DFT results

crystal & space group & case & functional & remark & result \\
\hline
Pd5BiSe2 & I4/mmm & sheet, 3 layers & r2SCAN+SOC & - & work function 4.8 eV \\
MgHfNiZn & F$\bar{4}$3m & (110) slab, slab thickness = 4.4 Å & LDA & doubtful: it includes the strain energy of another functional's geometry & surface energy 1.6 J/m² \\
Ta$_{4}$V$_{5}$WC$_{5}$ & P3m1 & - & HSE06 & - & density of states within about 0.4 eV of the Fermi level 0.300 states/eV per atom \\
K$_{2}$Li$_{2}$PbO$_{4}$ & C2/m & neutral Li interstitial (Li$_{\mathrm{i}}$), supercell size: 27 atoms, reference: pure elements & SCAN+rVV10 & doubtful: it includes the strain energy of another functional's geometry & defect formation energy -0.6 eV \\
Fe2Al & I41/amd & (001) surface, 22.3 Å film & PBEsol & - & net moment 1.4 μB per atom \\
NbS2 & P-6m2 & sheet, 4 layers & LDA & - & work function 6.3 eV \\
Rh$_{2}$Cu$_{5}$ & C2/c & - & PBEsol & - & bulk modulus 197 GPa \\
HfS$_{2}$ & Fd$\bar{3}$m & (001) slab, slab thickness = 10.2 Å & PBEsol & - & electron affinity 5.2 eV \\
CaRu$_{6}$P$_{4}$ & P$\bar{6}$m2 & neutral P monovacancy (V$_{\mathrm{P}}$) (9-fold site), 33-atom simulation cell & HSE06 & - & density of states within about 0.4 eV of the Fermi level 0.477 states/eV per atom \\
P2Se & P21/m & S substituting for Se, 1 in 8 & r2SCAN+D3(BJ) & - & lattice constant a 5.253 Å; lattice constant b 3.366 Å; lattice constant c 7.425 Å; mean distance from the doped site to its 2 nearest neighbours 2.166 Å; change in volume per atom -0.780 % \\
Ti$_{3}$Ge & Cmcm & (100) slab, slab thickness = 9.0 Å & HSE06 & - & work function 3.0 eV \\
LaZnAl & C2/m & - & PET-OMat-S (machine-learned potential) & - & volume 23 Å³ per atom \\
TaNbCN & R$\bar{3}$m & substitutional Bi on the Nb site (Bi$_{\mathrm{Nb}}$), substitution level 1/8 & PBEsol & - & density of states within about 0.4 eV of the Fermi level 0.312 states/eV per atom \\
Ru$_{3}$GeSi$_{2}$ & P4/mmm & (110) slab, slab thickness = 8.3 Å & PBEsol & - & density of states within about 0.2 eV of the Fermi level 0.537 states/eV per atom \\
Fe$_{5}$Co$_{6}$Si & Immm & - & PBEsol & - & density of states within about 0.4 eV of the Fermi level 0.851 states/eV per atom; spin polarisation near the Fermi level -55.42 %; largest spin moment on one atom 2.765 μB \\
La3Ag5Zn6 & C2/m & neutral C interstitial, 28-atom cell, from the pure elements & r²SCAN & - & defect formation energy 1.8 eV \\